When W2MoS4Se2 (P3m1, #156) (+2% uniaxial strain along [0001]) is calculated with GFN1-xTB (tight binding), the electron effective mass m* is 0.84 m₀. We ran TPSS on SnSi4C5 (R3m, #160) (remark: doubtful: it includes the strain energy of another functional's geometry) and found that its E_f is -0.04 eV per atom. When Zn2SSe (R3m, #160) is calculated with vdW-DF-C09, the mean atomic volume is 20.7 Å³/atom. We ran PBE+D3(BJ)-ATM on ZrPtS4 (P2/m) and found that its computed min. direct gap is 0.839 eV. In experiments on TiS2 (P-3m1), the bulk modulus is 45.9 GPa. When cubic TiS2 (Fd-3m) is calculated with PET-MAD-S 1.6 (machine-learned potential), the B0 is 52 GPa. When Y3InN4 (Pm-3m, #221) (on the lattice of Sc3InN4) is calculated with PET-MAD-S 1.6 (machine-learned potential), the modulus of rigidity (Hill average) is 176.7 GPa, the VRH Young's modulus is 452.6 GPa, the second-order elastic constant C11 is 738.8 GPa, the second-order elastic constant C12 is 146.6 GPa and the second-order elastic constant C44 is 123.4 GPa. In the lab, AlAs (phase not stated) shows a band gap of 2.2 eV (at 0 or 4 K). We ran DFT-PBEsol on aluminium arsenide (Pa-3, #205) and found that its computed electronic band gap is 0.34 eV. We ran PET-OMAD-S (machine-learned potential) on Mg2PI (P3m1, #156) and found that its modulus of rigidity (Hill average) is 10.26 GPa, its VRH Young's modulus is 27.15 GPa, its second-order elastic constant C11 is 60.02 GPa, its second-order elastic constant C12 is 31.82 GPa, its second-order elastic constant C13 is 9.38 GPa and its second-order elastic constant C33 is 30.90 GPa.